According to r2SCAN+rVV10, the reaction HfCl4 → HfCl3* + Cl* at a full inhibitor layer of aniline (bound by aniline → C6H6N* + H*; 1.7 per nm²) on clean RuO2(110) (surface cell area 1.18 nm²) (remark: an unconfirmed saddle; r2SCAN+rVV10's magnetism here may be an artefact; the inhibitors move aside, over an unknown barrier) has a d(Hf–Cl) of the reacting pair at the TS of 2.93 Å and a d(Cl–Ru) of the reacting pair at the TS of 2.51 Å. At the r2SCAN+rVV10 level, the reaction HfCl4 → HfCl3* + Cl* at a full inhibitor layer of phenylphosphonic acid (bound by PhPO3H2 → PC6H6O3* + ½ H2; 2.0 per nm²), less one molecule per cell, on clean tungsten (110) surface (surface cell area 1.48 nm²) (remark: other bonds change too) shows a d(Hf–Cl) of the reacting pair at the TS of 3.20 Å, a d(Hf–W) of the reacting pair at the TS of 3.42 Å and a d(Cl–W) of the reacting pair at the TS of 2.51 Å. At the r2SCAN+rVV10 level, the reaction HfCl4 → HfCl3* + Cl* at a full inhibitor layer of 1-octanethiol (bound by OctSH → C8H17S* + ½ H2; 5.7 per nm²), less one molecule per cell, on clean ruthenium (0001) surface (surface cell area 1.57 nm²) (remark: the reference layer relaxed to a lower form) shows a d(Hf–Cl) of the reacting pair at the TS of 3.73 Å, a d(Hf–Ru) of the reacting pair at the TS of 3.41 Å and a d(Cl–Ru) of the reacting pair at the TS of 2.38 Å.